Simulation summary

BLYP gives Nb$_{4}$N$_{5}$ (niobium nitride) in I4/m, #87 (+1.5% uniaxial deformation along [100]) a calculated band-gap energy of 0.00 eV.